Simulation summary

At the r2SCAN+rVV10 level, a free-standing (111) film of 5 cation layers cut from cubic (Fm-3m) HfO2 (with 2 × (O replaced by 2 F) on each face per 44 Å² cell) (remark: not checked against measurements; the film left that phase as it relaxed, and what it became depends on the search) shows an area-normalized excess energy ΔE/2A (average of both faces, relative to the crystal and free HF and H2O at 0 K) of -0.448 J/m^2, a total energy referenced to the monoclinic (P21/c) bulk crystal and isolated HF and H2O at T = 0 K of 80.0 meV per cation and an absolute difference in E_vac between the top and bottom surfaces of 0.00 eV.
At the one-shot HSE06 on r2SCAN+rVV10 orbitals and geometries level, a free-standing Hf0.5Zr0.5O2 slab (parent phase: polar orthorhombic Pca21, orientation: (011), cation layers: 8) (polarization along the c axis, alternating Hf/Zr layers, coverage of 3 HCl per 37 Å² on each surface) (remark: not checked against measurements; includes the effect of the field from its faces' net charge; it may have no barrier to the lower form; only metastable) shows a slab energy in excess of the bulk crystal and free HCl at 0 K, divided by the total area of both surfaces of -0.009 J/m^2 and a formation energy relative to monoclinic P21/c bulk and gas-phase HCl at 0 K of 63.4 meV per cation.